Computed values

According to DFT (PBEsol), InAcSrO4 (I4mm, #107) has a hole effective mass (harmonic mean over directions) of 0.701 mₑ.
According to DFT (PBEsol), BiCsS2 (R-3m, #166) has a hole effective mass (harmonic mean over directions) of 0.722 mₑ, an arithmetic mean of the Voigt and Reuss shear moduli of 22.77 GPa, a Hill-averaged Young's modulus of 57.68 GPa, an elastic stiffness c11 of 71.43 GPa and an elastic stiffness c12 of 20.12 GPa.
At the MS0 level, GaScCO (R-3m, #166) shows a hole effective mass (harmonic mean over directions) of 0.300 mₑ.
At the SCAN+rVV10 level, Al8AsN7 (F-43m, #216) (remark: doubtful: the gap is so narrow that the bands may be inverted) shows a hole effective mass (harmonic mean over directions) of 0.473 mₑ.
At the DFT (PBEsol) level, Sc2Se3 (P21/m) shows a hole effective mass (harmonic mean over directions) of 0.348 mₑ, an arithmetic mean of the Voigt and Reuss shear moduli of 25.05 GPa, a Hill-averaged Young's modulus of 62.88 GPa, a Voigt-Reuss-Hill Poisson ratio ν_VRH of 0.255 and a polycrystalline longitudinal sound velocity of 4.081 km/s.
According to DFT (PBEsol), AlB4N5 (Imm2, #44) (remark: doubtful) has a hole effective mass (harmonic mean over directions) of 0.956 mₑ.
According to AM05, Zn2Sr2Sb2O (P63/mmc, #194) has a hole effective mass (harmonic mean over directions) of 0.129 mₑ.
At the DFT (PBEsol) level, SnIn2CdO6 (R-3, #148) (remark: doubtful) shows a hole effective mass (harmonic mean over directions) of 1.670 mₑ.